First-principles data

VCrBa2S6 in P-3m1 | WC | N(E) within ~0.2 eV of EF: 0.369 states/eV per atom | spin polarization around the Fermi energy: 52.86 % | max. atomic spin moment ms: 2.277 Bohr magnetons
IrTi2HfSi4 in Pm, +2.4% biaxial strain in the (001) plane, other dimensions held | PBEsol | N(E) within ~0.2 eV of EF: 0.520 states/eV per atom
GaPbAg4La2 in R-3m | LDA | N(E) within ~0.2 eV of EF: 0.301 states/eV per atom
BaTiGe in P4/nmm, +0.8% biaxial strain in the (001) plane | PBE | N(E) within ~0.2 eV of EF: 1.402 states/eV per atom | energy difference ΔE with respect to the unstrained lattice: 0.818 meV atom⁻¹ | average in-plane stress (tensile positive): 0.556 GPa
NiCoHf2Si2 in R3m, +1% uniaxial strain along [0001] | LDA | N(E) within ~0.2 eV of EF: 1.385 states/eV per atom | max. atomic spin moment ms: 0.001 Bohr magnetons
GaAuSc in P6_3mc, -0.8% biaxial strain in the (0001) plane | PBEsol | N(E) within ~0.2 eV of EF: 0.675 states/eV per atom
alpha′-CoFe | PBEsol | N(E) within ~0.2 eV of EF: 0.729 states/eV per atom | spin polarization around the Fermi energy: -60.82 % | max. atomic spin moment ms: 2.717 Bohr magnetons; vs experimental value: ordered moment = 3 μB (B2, for Fe, ordered alloy, approximate value, polarised neutron diffraction)
HgPtSi in F-43m | SCAN | N(E) within ~0.2 eV of EF: 0.476 states/eV per atom | average vF: 8.627 10⁵ m/s
B2 ZrCu | LDA | N(E) within ~0.2 eV of EF: 1.325 states/eV per atom | average vF: 3.140 10⁵ m/s
CsCl-type CdSc, at 1 GPa | PBEsol | N(E) within ~0.2 eV of EF: 1.055 states/eV per atom | average vF: 3.340 10⁵ m/s
Ag3Pd3Sn2 in Pmm2, on the lattice of Ag3Cu3Sn2 | LDA (VWN) | N(E) within ~0.2 eV of EF: 0.395 states/eV per atom
Ni2MoW in Pmm2, +1.6% biaxial strain in the (100) plane | LDA | N(E) within ~0.2 eV of EF: 0.850 states/eV per atom